Computed values

tetragonal Hf-Zr-Zn compound HfZrZn [I4mm, No. 107] by PBE => average DOS within approximately ±0.2 eV of the Fermi level 0.889 states/eV per atom, mean Fermi speed 3.484 10⁵ m/s